Hg3O2Cl2 (space group P2_1/c) was studied in r2SCAN with spin–orbit coupling (remark: The undoped crystal's own electrons and holes change the coefficient by 10 μV/K or more up to 10¹⁹ per cm³ at 600 K and up to 10²⁰ at 900 K, and the second set's often at heavier doping and lower temperature too. Those values, of which some even have their sign reversed, hang on the gap, and on giving electrons and holes the same relaxation time. r2SCAN usually makes a gap too narrow. HSE06 gives these bands a gap of 1.29 eV), where its electrical conductivity divided by relaxation time (undoped, third-best conducting axis, 300 K) equals 9.4e-05 ×10¹⁸ per Ω m s, its electrical conductivity divided by relaxation time (undoped, third-best conducting axis, 600 K) equals 0.047 ×10¹⁸ per Ω m s and its electrical conductivity divided by relaxation time (undoped, third-best conducting axis, 900 K) equals 0.47 ×10¹⁸ per Ω m s.

Holes in orthorhombic arsenic(V) oxide was studied in HSE06 with spin–orbit coupling (remark: The holes are so heavy that they may hop rather than move in bands, which the calculation assumes), where its 600 K Seebeck coefficient when doped to 1e+18 carriers per cubic centimeter equals 802 μV K⁻¹, its 600 K Seebeck coefficient when doped to 1e+19 carriers per cubic centimeter equals 603 μV K⁻¹, its 600 K Seebeck coefficient when doped to 1e+20 carriers per cubic centimeter equals 404 μV K⁻¹ and its 600 K Seebeck coefficient when doped to 1e+21 carriers per cubic centimeter equals 204 μV K⁻¹.